formula; symmetry; system; method; remark; surface energy [J/m²]
NaInS2; P-4m2; (100) surface; DFT (r2SCAN); may be polar; 0.8
magnesium mercury germanide (MgHgGe); Pnma; (111) face; r2SCAN+rVV10; -; 0.5
MgBeSi; F-43m; (110) surface; DFT (r2SCAN); -; 1.2
defect chalcopyrite zinc aluminum selenide; -; (100) face; DFT (r2SCAN); -; 0.6